DFT results

Calculations on a (110) thin film of hafnium carbide HfC (thickness ~14 Å, Ta replacing the outermost Hf atoms) with PBEsol yield a density of states within about 0.2 eV of the Fermi level of 0.315 states/eV per atom.
Calculations on monoclinic K4Na2Al2AsP3 (Cm) with PET-OMat-S (machine-learned potential) yield a transverse speed of sound in a polycrystal of 2.657 km/s and an elastic Debye temperature of 294.0 K.
Calculations on a rhombohedral indium aluminum antimonide InAlSb2(11-20) slab (R3m) (6.8 Å thick film) with PBE+D3 yield an ionization energy of 4.7 eV.
Calculations on the (110) surface of rock-salt PbSe (Fm-3m) (11.0 Å film) with PBE yield an electron affinity of 4.3 eV. When PbSe (Fm-3m) is measured, the electron affinity is 4.2 eV.